Calculated properties

| crystal | symmetry | method | remark | result |
|---|---|---|---|---|
| YFe2H3 | R-3m | r2SCAN meta-GGA | - | largest atomic moment 3.20 μB; magnetisation 0.97 T; size of the spin polarisation at Fermi level 45 %; lead of parallel spins over the best other order 105 meV per magnetic atom |
| Na2AgBr3 | P4/nmm, No. 129 | HSE06 hybrid DFT | - | calculated least direct gap 4.32 eV |
| manganese dioxide | P21/c, No. 14 | r2SCAN meta-GGA | - | share of O p in the valence edge 71 % |
| cubic double perovskite Cs2InSbBr6 | - | HSEsol | - | magnetic moment 0.00 μB/atom |
| YMnAl | Imma, No. 74 | r2SCAN+rVV10 | - | magnetic moment 0.00 μB/atom |
| GdPdAs | R3m, No. 160 | r2SCAN meta-GGA | the magnetic order is undecided | largest atomic moment 7.04 μB; magnetisation 0.00 T; size of the spin polarisation at Fermi level 0.0 %; lead of parallel spins over the best other order -2 meV per magnetic atom |
| Cs2Ce(PO4)2 | P-3, No. 147 | r2SCAN meta-GGA | - | density 3.74 g/cm³; cohesive energy 5.46 eV/atom |
| Bi2MgI2 | R-3m, No. 166 | r2SCAN+rVV10 | - | density 6.22 g/cm³; energy above competing phases 53 meV/atom; cohesive energy 2.64 eV/atom |